According to r²SCAN, argon trapped by the ruthenium vacancy in RuO2 (No. 136) (nearest neighbors of Ar: 6 O) (remark: not checked against measurements; run without spin, though r2SCAN would give the crystal moments; the small cell strains the interstitial, raising its energy) has an interstitial Ar–vacancy binding energy without zero-point correction (positive = attractive) of 5.03 eV and an E_bind(Ar_i–vacancy) incl. ZPE (attraction positive) of 5.04 eV.
According to r2SCAN+rVV10 on rescaled r2SCAN geometries, argon trapped by the silicon vacancy in ZrSi2 (No. 63) (energetically preferred Si site, 12 Si and 4 Zr in the coordination shell of Ar) (remark: not checked against measurements; includes the vacancy's move to another kind of site) has an interstitial Ar–vacancy binding energy without zero-point correction (positive = attractive) of 3.69 eV and an Ar–vacancy binding energy (relative to interstitial Ar, positive for attraction, with r2SCAN ZPE correction) of 3.71 eV.